Simulation summary

With r2SCAN, we obtain for Ruddlesden–Popper Sr3Ti2O7 a strongest IR peak position of 93 1/cm, an intensity of the strongest infrared line of 5760 km/mol, a sum of IR intensities of 19792 km/mol and a highest longitudinal-optic (LO) polar mode frequency of 742 1/cm.
Calculations on monoclinic CaTiF5 (space group C2/c, #15) with r2SCAN+U and HSE06 yield a strongest IR peak position of 544 1/cm, an intensity of the strongest infrared line of 790 km/mol, a sum of IR intensities of 2539 km/mol and a highest longitudinal-optic (LO) polar mode frequency of 709 1/cm.
Calculations on tetragonal Rb2KScF6 (space group I4/m, #87) with r2SCAN yield a strongest IR peak position of 461 1/cm, an intensity of the strongest infrared line of 1088 km/mol, a sum of IR intensities of 2327 km/mol and a highest longitudinal-optic (LO) polar mode frequency of 544 1/cm.
Calculations on Zn2InSbO6 (space group R3) with r2SCAN yield a strongest IR peak position of 412 1/cm, an intensity of the strongest infrared line of 2205 km/mol, a sum of IR intensities of 6679 km/mol and a highest longitudinal-optic (LO) polar mode frequency of 706 1/cm.
With r2SCAN+rVV10 and r2SCAN, we obtain for monoclinic Se2O5 (space group P21/c, #14) a strongest IR peak position of 668 1/cm, an intensity of the strongest infrared line of 705 km/mol, a sum of IR intensities of 4511 km/mol and a highest longitudinal-optic (LO) polar mode frequency of 1030 1/cm.
Calculations on orthorhombic Tl2AlF5 (space group Cmcm, #63) with r2SCAN yield a strongest IR peak position of 314 1/cm, an intensity of the strongest infrared line of 507 km/mol, a sum of IR intensities of 2261 km/mol and a highest longitudinal-optic (LO) polar mode frequency of 652 1/cm.
With r2SCAN+U and HSE06, we obtain for monoclinic Ca3Mn2Si4O14 (space group C2/c, #15) a strongest IR peak position of 926 1/cm, an intensity of the strongest infrared line of 1764 km/mol, a sum of IR intensities of 17123 km/mol and a highest longitudinal-optic (LO) polar mode frequency of 1089 1/cm.
Calculations on Ca2NiF6 (space group P42/mnm) with r2SCAN+U and HSE06 yield a strongest IR peak position of 384 1/cm, an intensity of the strongest infrared line of 941 km/mol, a sum of IR intensities of 2321 km/mol and a highest longitudinal-optic (LO) polar mode frequency of 522 1/cm.
With r2SCAN+U and HSE06, we obtain for orthorhombic KZrVF7 (space group Pnna, #52) a strongest IR peak position of 482 1/cm, an intensity of the strongest infrared line of 682 km/mol, a sum of IR intensities of 2875 km/mol and a highest longitudinal-optic (LO) polar mode frequency of 608 1/cm.
With r2SCAN, we obtain for triclinic WO3 a strongest IR peak position of 614 1/cm, an intensity of the strongest infrared line of 1961 km/mol, a sum of IR intensities of 9071 km/mol and a highest longitudinal-optic (LO) polar mode frequency of 1047 1/cm.
Calculations on monoclinic Ge2VO6 (space group C2/c, #15) with r2SCAN+U and HSE06 yield a strongest IR peak position of 662 1/cm, an intensity of the strongest infrared line of 1858 km/mol, a sum of IR intensities of 9211 km/mol and a highest longitudinal-optic (LO) polar mode frequency of 1002 1/cm.
With r2SCAN, we obtain for orthorhombic LaTiTaO6 (space group Pna21, #33) a strongest IR peak position of 178 1/cm, an intensity of the strongest infrared line of 2132 km/mol, a sum of IR intensities of 15309 km/mol and a highest longitudinal-optic (LO) polar mode frequency of 853 1/cm.
Calculations on glaserite-type K3ScV2O8 with r2SCAN yield a strongest IR peak position of 754 1/cm, an intensity of the strongest infrared line of 6129 km/mol, a sum of IR intensities of 12959 km/mol and a highest longitudinal-optic (LO) polar mode frequency of 1011 1/cm.
Calculations on trigonal InGeTe3 (space group P-31m, #162) with r2SCAN+rVV10 and r2SCAN yield a strongest IR peak position of 108 1/cm, an intensity of the strongest infrared line of 336 km/mol, a sum of IR intensities of 765 km/mol and a highest longitudinal-optic (LO) polar mode frequency of 241 1/cm.
With r2SCAN, we obtain for tetragonal AlAs (space group P42/mnm, #136) a strongest IR peak position of 336 1/cm, an intensity of the strongest infrared line of 293 km/mol, a sum of IR intensities of 718 km/mol and a highest longitudinal-optic (LO) polar mode frequency of 415 1/cm. Measurements on AlAs (F-43m) find a zone-centre LO phonon of 404.1 cm⁻¹ (Raman).
Calculations on NiAs-type MnSe (space group P63/mmc) with r2SCAN and HSE06 yield a strongest IR peak position of 143 1/cm, an intensity of the strongest infrared line of 467 km/mol, a sum of IR intensities of 671 km/mol and a highest longitudinal-optic (LO) polar mode frequency of 237 1/cm.
Calculations on rhombohedral MgSn(BO3)2 (space group R-3, #148) with r2SCAN yield a strongest IR peak position of 1246 1/cm, an intensity of the strongest infrared line of 5118 km/mol, a sum of IR intensities of 8131 km/mol and a highest longitudinal-optic (LO) polar mode frequency of 1413 1/cm.
With r2SCAN+rVV10 and r2SCAN, we obtain for monoclinic C7H7MgNO6 (space group C2/c, #15) a strongest IR peak position of 3347 1/cm, an intensity of the strongest infrared line of 3879 km/mol, a sum of IR intensities of 13695 km/mol and a highest longitudinal-optic (LO) polar mode frequency of 3435 1/cm.
Calculations on orthorhombic La2Ti2O7 (space group Cmc21, #36) with r2SCAN yield a strongest IR peak position of 211 1/cm, an intensity of the strongest infrared line of 3207 km/mol, a sum of IR intensities of 15986 km/mol and a highest longitudinal-optic (LO) polar mode frequency of 833 1/cm.
Calculations on tetragonal EuVO4 (space group I41/amd, #141) with r2SCAN and HSE06 yield a strongest IR peak position of 781 1/cm, an intensity of the strongest infrared line of 2819 km/mol, a sum of IR intensities of 6895 km/mol and a highest longitudinal-optic (LO) polar mode frequency of 1005 1/cm.
With r2SCAN, we obtain for monoclinic Lu15YO24 (space group C2, #5) a strongest IR peak position of 285 1/cm, an intensity of the strongest infrared line of 4284 km/mol, a sum of IR intensities of 29619 km/mol and a highest longitudinal-optic (LO) polar mode frequency of 617 1/cm.
With r2SCAN, we obtain for trigonal LaInTeO6 (space group P-31c, #163) a strongest IR peak position of 492 1/cm, an intensity of the strongest infrared line of 1822 km/mol, a sum of IR intensities of 6813 km/mol and a highest longitudinal-optic (LO) polar mode frequency of 708 1/cm.
Calculations on trigonal Mg2Mn2Ta2O9 (space group P-3c1, #165) with r2SCAN+U and HSE06 yield a strongest IR peak position of 609 1/cm, an intensity of the strongest infrared line of 2551 km/mol, a sum of IR intensities of 12906 km/mol and a highest longitudinal-optic (LO) polar mode frequency of 794 1/cm.
With r2SCAN+rVV10 and r2SCAN, we obtain for tetragonal Ag3Ga3SiSe8 (space group P-4, #81) a strongest IR peak position of 431 1/cm, an intensity of the strongest infrared line of 644 km/mol, a sum of IR intensities of 2939 km/mol and a highest longitudinal-optic (LO) polar mode frequency of 439 1/cm.
Calculations on orthorhombic BaIn2Te2S2 (space group Cccm, #66) with r2SCAN+rVV10 and r2SCAN yield a strongest IR peak position of 239 1/cm, an intensity of the strongest infrared line of 509 km/mol, a sum of IR intensities of 1790 km/mol and a highest longitudinal-optic (LO) polar mode frequency of 311 1/cm.
Calculations on monoclinic Cu2CdSiSe3S (space group Cm, #8) with r2SCAN yield a strongest IR peak position of 461 1/cm, an intensity of the strongest infrared line of 505 km/mol, a sum of IR intensities of 1743 km/mol and a highest longitudinal-optic (LO) polar mode frequency of 481 1/cm.
With r2SCAN+U and HSE06, we obtain for orthorhombic MgV3O7 (space group Pnma, #62) a strongest IR peak position of 557 1/cm, an intensity of the strongest infrared line of 2031 km/mol, a sum of IR intensities of 7833 km/mol and a highest longitudinal-optic (LO) polar mode frequency of 1081 1/cm.
Calculations on monoclinic Na(N2H4)2(BH4) (space group Cc, #9) with r2SCAN yield a strongest IR peak position of 2383 1/cm, an intensity of the strongest infrared line of 338 km/mol, a sum of IR intensities of 4057 km/mol and a highest longitudinal-optic (LO) polar mode frequency of 3501 1/cm.
Calculations on sarcopside-type Co3(PO4)2 (space group P21/c, #14) with r2SCAN+U and HSE06 yield a strongest IR peak position of 1045 1/cm, an intensity of the strongest infrared line of 1724 km/mol, a sum of IR intensities of 8158 km/mol and a highest longitudinal-optic (LO) polar mode frequency of 1151 1/cm.
With r2SCAN, we obtain for monoclinic SrAl2Si2O8 (space group C2/c, #15) a strongest IR peak position of 935 1/cm, an intensity of the strongest infrared line of 1553 km/mol, a sum of IR intensities of 8492 km/mol and a highest longitudinal-optic (LO) polar mode frequency of 1139 1/cm.
Calculations on monoclinic DyWO4Cl (space group C2/m, #12) with r2SCAN yield a strongest IR peak position of 787 1/cm, an intensity of the strongest infrared line of 1318 km/mol, a sum of IR intensities of 4844 km/mol and a highest longitudinal-optic (LO) polar mode frequency of 1008 1/cm.
Calculations on sulfoapatite Ba10(PO4)6S with r2SCAN yield a strongest IR peak position of 992 1/cm, an intensity of the strongest infrared line of 7098 km/mol, a sum of IR intensities of 24842 km/mol and a highest longitudinal-optic (LO) polar mode frequency of 1082 1/cm.